Crystal	Symmetry	Case	Method	Remark	k_stretch(Si–O) for the O closest to Si among those adjacent to it or to its initial site [eV/Å²]	Si–O bond-stretching force constant k (2nd–3rd closest O among the neighbours of Si and of its original site) [eV/Å²]	k_stretch(Si–O) for the 4th closest O to Si among those adjacent to it or to its initial site [eV/Å²]	k_stretch(Si–In) for the In closest to Si among those adjacent to it or to its initial site [eV/Å²]	Si–In stretching force constant for the 2nd nearest In atom among the neighbors of Si and of its initial site [eV/Å²]	Si–In stretching force constant for the 3rd nearest In among the neighbors of Si and of its initial site [eV/Å²]
ZnInGaO4	R3m	Si on O's site, ordered model, (1 Zn + 3 In)-coordinated O site, charge +4, Si relaxed off the site, like an interstitial beside a vacancy	GGA-PBEsol	its small supercell probably lowers the symmetry; rough, as an atom is too loosely held to be harmonic	22.7	20.9	15.9	4.1	2.3	2.2